[HSE] yttrium scandium nitride YScN2 (P4/mmm): calculated Eg = 0.99 eV
[r2SCAN+U] Tl3Mo10O30 (C2/m): calculated Eg = 0.00 eV